Simulation summary

| Crystal | System | Method | Remark | Zr 3d5/2 CLS relative to the substrate component [eV] |
|---|---|---|---|---|
| (-111)-oriented monoclinic ZrO$_{2}$ after surface hydroxylation (4.5 × 10¹⁴ OH/cm² in bridging sites) | surface Zr atom (bonded to 6 O, and to N of the adsorbate; 1.5 Å below the adsorbate-free surface's top heavy atom) beside intact adsorbed SiMe3(NMe2), coverage 0.75 per nm² | HSE06 ΔSCF on r²SCAN+rVV10 geometries | its lab check passed, but had no case like this; a bond of the surface opens; less sure for a transition metal in a compound | -0.09 |